Simulation summary

formula  symmetry  theory  result
V₄Au₂CN  #164  r2SCAN  mean Bader effective charge QB of V 1.34 e; mean Bader effective charge QB of Au -0.88 e; mean Bader effective charge QB of C -1.83 e; mean Bader effective charge QB of N -1.77 e
BaSr₂PbI₈  #10  r²SCAN+rVV10  mean Bader effective charge QB of Ba 1.52 e; mean Bader effective charge QB of Sr 1.56 e; mean Bader effective charge QB of Pb 1.06 e; mean Bader effective charge QB of I -0.71 e